First-principles data

Sr₂CoN (I4/mcm, tetragonal) | PBEsol | calculated VBM–CBM gap: 0.00 eV
Bi₂Fe₂O₇ (Ima2, orthorhombic) | HSE06 | calculated VBM–CBM gap: 0.72 eV